Simulation summary

La2Pt2Al in Immm, on the lattice of La2Ni2Al / HISS / DOS near E$_F$ (about ±0.2 eV): 0.430 states/eV per atom
Ti$_2$PdSb$_3$ in P$\bar{4}$m2, #115, fixed Hf$_2$PdSb$_3$ cell / vdW-DF3-opt2 / DOS near E$_F$ (about ±0.2 eV): 0.770 states/eV per atom
Ru$_3$AgCu$_2$ in P4/mmm, #123 / DFT (LDA) / DOS near E$_F$ (about ±0.2 eV): 1.424 states/eV per atom
Ta$_2$MoN$_3$ in R32, #155 / HISS / DOS near E$_F$ (about ±0.2 eV): 0.295 states/eV per atom
ZrNb$_3$C$_2$N$_2$ in P4/mmm, #123 / r2SCAN-L / DOS near E$_F$ (about ±0.2 eV): 0.402 states/eV per atom
AuCu$_2$Zn in I$\bar{4}$m2, #119 / HISS / DOS near E$_F$ (about ±0.2 eV): 0.217 states/eV per atom / average band velocity magnitude at E$_F$: 15.02 10⁵ m/s
CaF2-type NiSi$_2$, -2.25% (110) biaxial strain, out-of-plane dimension fixed / HISS / DOS near E$_F$ (about ±0.2 eV): 0.213 states/eV per atom / average band velocity magnitude at E$_F$: 7.225 10⁵ m/s / strain energy: 15.69 meV per atom / mean in-plane stress (negative in compression): -9.844 GPa
Cu$_2$Te$_2$S in C2/m, #12, fixed Ag$_2$Te$_2$S cell / N12 (remark: doubtful: a control may not isolate what it is meant to, or may not be quite as described) / DOS near E$_F$ (about ±0.2 eV): 0.548 states/eV per atom
PdSbAs in Pmn2$_1$, #31 / DFT-HSE06 / DOS near E$_F$ (about ±0.2 eV): 0.318 states/eV per atom / Hill-averaged shear modulus G$_H$: 40.96 GPa / polycrystalline Young's modulus (Hill): 109.2 GPa / ν$_H$: 0.333 / longitudinal sound velocity v$_l$ (polycrystalline): 4.517 km/s / v$_t$ (polycrystal): 2.262 km/s
LuTi$_2$InC in P4/mmm, #123, fixed ScTi$_2$InC cell / DFT (LDA) / DOS near E$_F$ (about ±0.2 eV): 0.632 states/eV per atom
ScNbGe in P4/nmm, #129 / DFT (LDA) / DOS near E$_F$ (about ±0.2 eV): 1.048 states/eV per atom
Ga4NP2Sb in Pmm2 / DFT-HSE06 / DOS near E$_F$ (about ±0.2 eV): 0.050 states/eV per atom / Hill-averaged shear modulus G$_H$: 50.89 GPa / polycrystalline Young's modulus (Hill): 128.2 GPa / ν$_H$: 0.260 / empirical-model Hv: 7.684 GPa / longitudinal sound velocity v$_l$ (polycrystalline): 5.569 km/s
ZrWPtS$_6$ in P3m1, #156 / DFT (LDA) / DOS near E$_F$ (about ±0.2 eV): 0.205 states/eV per atom
BaNiZn in P$\bar{6}$m2, #187 / r2SCAN+rVV10 / DOS near E$_F$ (about ±0.2 eV): 0.487 states/eV per atom / average band velocity magnitude at E$_F$: 4.551 10⁵ m/s
TaAl in I4$_1$/amd, #141 / DFT-r2SCAN / DOS near E$_F$ (about ±0.2 eV): 0.529 states/eV per atom / average band velocity magnitude at E$_F$: 5.354 10⁵ m/s / free-carrier plasma energy averaged over all directions: 5.092 eV / basal-plane Drude plasma energy ħω_p: 4.262 eV / Drude ħω_p (c-axis component): 6.439 eV / mean ρ$_0$ × λ over crystal directions: 11.25 10⁻¹⁶ Ω m²
CaRhNiSi$_2$ in I$\bar{4}$m2, #119, -1.2% uniaxial strain parallel to [110] / DFT-PBEsol / DOS near E$_F$ (about ±0.2 eV): 0.549 states/eV per atom / strain energy: 1.145 meV per atom / longitudinal stress in uniaxial tension (+) or compression (−): -1.926 GPa